Ni$_2$CoMgC in P4/mmm by PET-OMat-S (machine-learned potential) => bulk modulus B$_0$ 182 GPa
orthorhombic Al2InGaAsSb3 in #38 by PBEsol => bulk modulus B$_0$ 52 GPa